Computed values

Formula; Space group; Case; Method; Result
TiPd2Ag4; C2/m; +1% uniaxial deformation along [010]; DFT (r2SCAN); "length of lattice vector a 9.509 Å; lattice parameter b 3.763 Å; cell parameter along the c axis 6.430 Å; volumetric mass density 10.05 g/cm3; average nearest-neighbor distance 2.720 Å; minimum distance from Pd to its nearest neighbors 2.660 Å"
TiMoReSe6; P3m1; -; r2SCAN+rVV10; "length of lattice vector a 3.390 Å; cell parameter along the c axis 18.91 Å; volumetric mass density 7.092 g/cm3; average nearest-neighbor distance 2.532 Å"
Pb2Zn2SeTe3; P-4m2; at 6 GPa; DFT (r2SCAN); "length of lattice vector a 4.087 Å; cell parameter along the c axis 14.45 Å; volumetric mass density 6.928 g/cm3; average nearest-neighbor distance 2.670 Å; minimum distance from Te to its nearest neighbors 2.554 Å; longest Te bond length in the first coordination shell 2.997 Å"
VMn2; Fd-3m; -; DFT-PBEsol; "length of lattice vector a 6.493 Å; volumetric mass density 7.804 g/cm3; average nearest-neighbor distance 2.428 Å"